PBE0-D3(BJ) predicts that the gas-phase reaction [Zn(OiPr)2]2 → 2 Zn(OiPr)2 (remark: not checked against measurements) has a dissociation enthalpy at 298 K of 170.8 kJ/mol and a reaction entropy at 298 K and 1 bar of 201 J/(mol K).

r2SCAN ΔSCF on HSE06 geometries gives a Zn atom (bonded to 3 O at 1.95 to 2.07 Å; 2.0 Å from the defect's centre; 1.1 Å into the amorphous InGaZn4O7 from the interface) at N on O's site with added H (charge 0; 1.7 Å into the amorphous InGaZn4O7 from the interface) in a stack of a-Al₂O₃-coated a-InGaZn₄O₇ (remark: atoms' shifts narrowly missed their lab check; one small model of the interface; a lower structure may be missing) a core-level Zn 2p binding-energy shift (relative to the same atom without the defect) of 0.26 eV.